DFT results

* cubic In$_{2}$O$_{3}$, Be at the In position (BeIn), Be displaced from the C2 In site on relaxation, q = -1, without phonon-carrier scattering, 1×10²⁰ defects/cm³: PBEsol (partly with r2SCAN force constants) + T-matrix and Boltzmann transport (remark: the same calculation in r2SCAN missed its lab check on dopants that give free carriers; the defect's scattering is probably a little low) κ$_{L}$ (300 K, boundary MFP 20 nm) 3.18 W/(m K), κ$_{L}$ (300 K, boundary MFP 100 nm) 5.10 W/(m K), κ$_{L}$ (300 K, boundary MFP 1000 nm) 8.43 W/(m K)
* amorphous Al$_{2}$O$_{3}$ with 7.2×10¹⁴ OH/cm², reaction O-H* + MoCl5 → O-MoCl4* + HCl at a full inhibitor layer of CF3C2H4SH (bound by CF3C2H4SH + OH* → C3H4SF3* + H2O; 2.7 per nm²), A = 1.11 nm² per cell: r2SCAN+rVV10 (remark: an unconfirmed saddle; one patch of a glass that a learned potential made; other bonds change too; the slab has a lower form) QTAIM charge of the reacting O atom at the transition state -1.25 e, QTAIM charge of the reacting H atom at the transition state 0.48 e, QTAIM charge of the reacting Mo atom at the transition state 2.18 e, QTAIM charge of the reacting Cl atom at the transition state -0.54 e
* gas-phase dissociative electron attachment e⁻ + GeEtCl2 → GeCl2 + C2H5⁻: PBE0-D3(BJ)//ωB97X-D3(BJ) (remark: not checked against measurements) reaction threshold energy from thermochemistry at 0 K 1.59 eV
* fluorinated monoclinic HfO2(-111), with 18.3 F per nm², ligand transfer F* + SiCl4 → Cl* + SiFCl3, which hands Cl to a top Hf atom (originally bonded to 5 F and 3 O; already with 2 Cl in place of as many F; already 2.8 Å from its original site), 1.31 nm² cell: HSE06-D3(BJ)//r2SCAN+rVV10 (remark: not checked against measurements; other bonds change too; the starting surface has a lower form; the surface is metastable, as it has a lower form) ΔE$_{rxn}$ (separated reactants → separated products) -0.06 eV, ΔE$_{des}$ of the gaseous product 0.95 eV
* interstitial H in amorphous In-Ga-Zn oxide (In:Ga:Zn = 5:1:6), 162-atom sample no. 4: HISS + transition-state theory with r2SCAN prefactors (remark: a learned potential made the glass; the activation energy is too high, to judge by measurements) base-10 logarithm of the defect diffusivity in cm²/s at 100 °C in the +1 charge state -16.5, base-10 logarithm of the defect diffusivity in cm²/s at 200 °C in the +1 charge state -13.3, base-10 logarithm of the defect diffusivity in cm²/s at 300 °C in the +1 charge state -11.2, base-10 logarithm of the defect diffusivity in cm²/s at 400 °C in the +1 charge state -9.8
* aqueous cleavage of the Ga-N bond of Ga(OH)2(H2O)-NHGa(OH)2(H2O) (a cluster model of GaN) by H2O2 (keeping its O-O bond), pathway with the entering group first bound to the metal, at 1 M etchant with 3 more explicit waters: ωB97M-V/SMD//B3LYP-D4 (remark: this method missed its lab check; includes the metal's uptake of water; the metal may hold too few waters; forms with a further bridge, which can be much lower, were left out) ΔG$_{RC}$ relative to isolated reactants (T = 25 °C) -4.2 kJ/mol, Gibbs energy of activation for TS1 measured from the separated reactants (Ga-O formation and H transfer, 25 °C) 30.9 kJ/mol, relative Gibbs energy ΔG of the intermediate (bond uncleaved, incoming non-water group bound to the metal, 25 °C, separated reactants as zero) -0.6 kJ/mol, G$_{rel}$(TS2) at 25 °C (Ga–N bond rupture, isolated reactants = 0) 64.3 kJ/mol, G$_{rel}$ of the product complex (25 °C, reference: infinitely separated reactants) -10.5 kJ/mol
* aqueous cleavage of the Si-O bond of Si(OH)2-O in the ring Si(OH)2O(SiH2O) (a cluster model of strained SiO2) by F⁻, extra explicit waters: 3, etchant: 1 M, mechanism: associative: DLPNO-CCSD(T)/CBS//B3LYP-D4 plus ωB97M-V/SMD solvation (remark: this method missed its lab check) ΔG$_{RC}$ relative to isolated reactants (T = 25 °C) 11.0 kJ/mol, free energy of the Si–F bond-forming transition state TS1 relative to the isolated reactants at 25 °C 28.6 kJ/mol, relative Gibbs energy of the intermediate adduct (25 °C, separated reactants taken as zero) -29.8 kJ/mol, G$_{rel}$(TS2) at 25 °C (Si–O bond rupture, isolated reactants = 0) -28.2 kJ/mol, G$_{rel}$ of the product complex (25 °C, reference: infinitely separated reactants) -75.8 kJ/mol
* aqueous oxidation of the Ge-H bond of GeH(GeH3)2-H (a cluster model of germanium) by H2O2 with HF, microsolvated by 3 additional waters, 1 M etchant with its components preassociated, oxidation in a single step: PBE0-D3(BJ)/SMD//B3LYP-D4 (remark: this method missed its lab check) ΔG$_{RC}$ relative to isolated reactants (T = 25 °C) 21.4 kJ/mol, Gibbs energy of the transition state relative to the separated reactants (Ge-O forms, H-O forms, Ge-H breaks, O-O breaks and H transfer, 25 °C) 114.7 kJ/mol, G$_{rel}$ of the product complex (25 °C, reference: infinitely separated reactants) -345.6 kJ/mol
* reaction Ti(CH3C(CH3)O)* → Ti* + CH3C(CH3)O* on Si-terminated C49-TiSi2(021) (axes a < c < b): rev-vdW-DF2 (remark: this method missed its lab check; the saddle has no imaginary mode on a rigid slab) activation energy from the adsorbed reactant 1.30 eV
* surface reaction CHCHCHCHCCHO_ads → CCHCHCHCCHO_ads + H_ads on single-crystal Ir(211): RPBE//rev-vdW-DF2 activation energy from the adsorbed reactant 0.72 eV
* gas-phase protolysis Rh(acac)(cod) + CH3OH → Rh(CH3O)(cod) + Hacac, Hacac: acetylacetone (enol), acac: acetylacetonate, cod: 1,5-cyclooctadiene: collision-limit rate theory on ωB97M-V//ωB97X-D3(BJ) (remark: this method missed its lab check on rates; no saddle was found, and the real rate may be far lower) upper bound on log10(reaction probability per collision) at 100 °C (high-pressure limit) -17.6, upper bound on log10(reaction probability per collision) at 200 °C (high-pressure limit) -13.6, upper bound on log10(reaction probability per collision) at 300 °C (high-pressure limit) -11.0, upper bound on log10(reaction probability per collision) at 400 °C (high-pressure limit) -9.1
* SiO2 on GaN(1-100), Ga atom (bonded to 4 N at 1.94 to 1.96 Å; 6.3 Å into the GaN from the interface) in a stack: PBEsol ΔSCF on HSE06 geometries (remark: atoms' shifts narrowly missed their lab check; one small model of the interface) Ga 2p binding energy shift relative to the average inside the GaN layer 0.00 eV, initial-state (IS) term of the Ga 2p core-level shift (CLS) with the mean line inside the GaN set to zero 0.00 eV, ΔBE(Ga 2p) from final-state screening (vs. GaN interior average) 0.00 eV
* surface reaction CO$_{2}$_ads → CO_ads + O_ads on single-crystal Ru(10$\bar{1}$5): harmonic transition-state theory on RPBE//rev-vdW-DF2 decadic logarithm of the forward rate coefficient in s⁻¹ at 200 °C 7.5, decadic logarithm of the forward rate coefficient in s⁻¹ at 300 °C 8.5, decadic logarithm of the forward rate coefficient in s⁻¹ at 400 °C 9.2, log10(k$_{rev}$/s⁻¹) at 300 °C, per site at unit coverages -0.5, log10 of the reactive sticking coefficient at 300 °C -6.3
* otherwise H-passivated Si(001)-(2×1) surface, band of the symmetric Si-H stretch of SiH3 bonded to Ge (one mode per cell) at the reacting site after the step SiH3CH3(g) → SiH3* + CH3* (at neighbouring atoms of two dimers in one row (bare Ge and bare Ge)), in-plane cell area of 2.4 nm²: GGA-PBEsol (remark: not checked against measurements; the product may have lower forms; rough, from few k-points) infrared intensity per cell, sum of the two in-plane polarizations 27 km/mol
* beta-Si$_{3}$N$_{4}$, Ge at the N position (GeN), charge -1, on the N site with 3 Si at 1.73 to 1.74 Å, atom: Ge with 3 Si at 2.16 to 2.21 Å, part of the defect: HSE06 ΔSCF on r2SCAN geometries (remark: such values missed their lab check) Ge 2p binding energy minus that of germanium substituting for silicon in charge state 0 -4.43 eV
* one W atom on a free-standing pristine MoSe$_{2}$ monolayer with the trigonal prismatic 1H structure: r2SCAN+rVV10 (remark: not checked against measurements; the top is a crossing of two electronic states; a trap on the path costs more to leave; assumes that the spin changes freely) activation energy for penetration of the sheet from the site where it lands 0.26 eV
* single gas-phase pair of neutral Ti and Au atoms, putative electronic ground state: scalar-relativistic r2SCAN highest occupied molecular orbital energy at a separation of 0.7 Å -4.00 eV, highest occupied molecular orbital energy at a separation of 0.8 Å -3.33 eV, highest occupied molecular orbital energy at a separation of 0.9 Å -3.17 eV, highest occupied molecular orbital energy at a separation of 1 Å -3.48 eV, highest occupied molecular orbital energy at a separation of 1.1 Å -4.00 eV, highest occupied molecular orbital energy at a separation of 1.2 Å -3.89 eV
* P42/nmc-phase Hf$_{0.5}$Zr$_{0.5}$O$_{2}$ with 3.12% La and 3.12% Gd cation substitution, compensated by vacancies on 1.56% of the O sites, 0 GPa, Hf$_{15}$Zr$_{15}$LaGdO$_{63}$ quasirandom supercell, single configuration: r2SCAN meta-GGA (remark: the same calculation in r2SCAN+rVV10 missed its lab check; the tetragonal cell is distorted, and is tetragonal only on average; the cell is held, and may deform if free; linear only in small fields) ε$_{r}$^S (static, mean) 43.8, smallest eigenvalue of the static ε$_{r}$ tensor at zero strain change 21.6, intermediate principal value of the clamped static dielectric tensor 44.4, maximum principal value of the clamped static dielectric tensor (constant strain) 65.5
* scandium-doped wurtzite GaN (41.7% of cation sites), (0001) film, ε$_{xx}$ = ε$_{yy}$ = +2%, single SQS cell (Ga$_{28}$Sc$_{20}$N$_{48}$): r2SCAN+rVV10 (remark: not checked against measurements) thickness coupling coefficient kt² 27.9 %
* GaN (wurtzite), Zn content 33.3% and Ta content 16.7% of cation sites, 0 GPa, one Ga$_{24}$Zn$_{16}$Ta$_{8}$N$_{48}$ quasirandom supercell, lowest of the unconstrained ferroelectric switching paths found, 48 formula units: HSE06 on r2SCAN+rVV10 geometries (remark: not checked against measurements) energy barrier for polarization reversal 45.0 meV per formula unit
* cubic AlSb, Si at the Sb position (SiSb), q = -1: r2SCAN meta-GGA Si displacement from the ideal lattice site 0.00 Å
* amorphous multicomponent oxide with In, Ga and Zn cations in a mole ratio of 2:3:1, In atom (neighbours O at 2.08, 2.16, 2.21, 2.21, 2.22 and 2.22 Å; nearest metal In at 3.28 Å; 2.65 Å from the defect) at interstitial H (charge +1; as a hydroxyl; nearest metals Ga at 2.4 Å, In at 2.6 Å, In at 2.9 Å, Zn at 3.0 Å and Ga at 3.1 Å): r2SCAN meta-GGA (remark: such values missed their lab check, which had only other elements; a learned potential made the glass; includes a lasting rearrangement of the glass) QCC C_Q for In-115 -108 MHz, electric field gradient asymmetry parameter 0.56
* isolated Bi atom on substrate-free 1H-MoSe$_{2}$ single layer with two side-by-side through-thickness Se divacancies, activated state for permeation through the membrane: r2SCAN+rVV10 magnitude of z relative to the sheet midplane 0.00 Å, atoms-in-molecules (AIM) charge on Bi -0.22 e, Hirshfeld magnetic moment of Bi 0.02 μB, N↑ − N↓ 1 μB, distance of closest approach between Bi and Mo atoms 2.61 Å, distortion energy of the sheet 3.28 eV
* gaseous Si(CF3)4⁺, doublet, cation of: tetrakis(trifluoromethyl)silane: ωB97X-D3(BJ) (remark: the ion is at best metastable) Hirshfeld charge of the silicon atom 0.42 e, least positive Hirshfeld charge on one trifluoromethyl ligand 0.05 e, most positive Hirshfeld charge on one trifluoromethyl ligand 0.44 e, Si Hirshfeld spin population 0.22, lowest Hirshfeld spin population on one trifluoromethyl ligand 0.04, highest Hirshfeld spin population on one trifluoromethyl ligand 0.67